Simulation summary

crystal & case & theory & remark & log₁₀ of the uptake-rate ratio of NiSi(010) to HfO2 at 150 °C & log₁₀ of the uptake-rate ratio of NiSi(010) to HfO2 at 250 °C & log₁₀ of the uptake-rate ratio of NiSi(010) to HfO2 at 350 °C \\
\hline
bare NiSi(010), in the setting Pnma, whose b is the shortest axis versus amorphous HfO2 with 6.7 OH per nm² & initial uptake of tetrakis(dimethylamido)hafnium with no inhibitor, precursor at 10 Pa & transition-state theory on rev-vdW-DF2//r2SCAN+rVV10 (no better than guessing on published processes) & this method missed its lab check on sticking probabilities; first steps on ideal surfaces, not a film's selectivity; one patch of a glass that a learned potential made; the slab has a lower form; this approach missed its lab check on selectivity; uptake on NiSi(010) may be too high & 0.0 & 0.0 & 0.2 \\